In4P3As (Cm), (010) surface, 4.2 Å film; GGA-PBEsol; electron affinity (EA) 3.65 eV